Computed values

ZrTe2 (zirconium ditelluride) [#11] | hybrid DFT (HSE06) | calculated minimum direct band gap: 0.955 eV
half-Heusler ErPtBi, -1% isotropic strain within the (001) plane | hybrid DFT (HSE06) | total magnetic moment per atom: 1.0 μ_B/atom
Nb2Mn3Sn [#166], at the lattice parameters of Nb2Mn3Ge | MACE-MPA-0 (machine-learned potential) | wavenumber of the lowest-lying optical phonon at the Brillouin zone centre (negative if imaginary): 117.8 cm^-1
LaZnHfAs3 [#11] | r²SCAN+D3(BJ)-ATM | density of states within about 0.4 eV of the Fermi energy: 0.113 states/eV per atom